Simulation summary

Compound, Case, Method, Normal stress at 30% strain [GPa], Normal stress at 33% strain [GPa], Normal stress at 36% strain [GPa]
bulk fcc Cu without defects, "pulled normal to (321) at 0 K with the lateral lattice held and no shear, in its smallest cell, which allows no slip, tension positive", RPBE, 16.8, 16.5, 16.1